First-principles data

We ran r²SCAN-L on HfSiO₄ [I4₁/amd] (ε_biax = +0.5% in the (001) plane) and found that its strain energy Es is 0.498 meV/atom and its mean in-plane normal stress in the tension-positive convention is 2.051 GPa. When C₆H₆TlIO₂ [P1̄] (at the lattice parameters of C₆H₆AlIO₂) is calculated with LDA, the average electron effective mass is 0.95 m₀. We ran BLYP on Lu₃InC [Pm3̄m] (under biaxial strain of +1.6% in the (110) plane, other dimensions fixed) and found that its electronic density of states near the Fermi level (within about 0.2 eV) is 0.148 states/eV per atom, its strain energy Es is 6.938 meV/atom and its mean in-plane normal stress in the tension-positive convention is 2.955 GPa. We ran SevenNet-l3i5 (machine-learned potential) on WMoRuCo [Pmm2] and found that its heat of formation is 0.1 eV per atom.